DFT (LDA) run on tetragonal Cu4 Si1 (I4/m) finished: enthalpy of formation = -0.10 eV/atom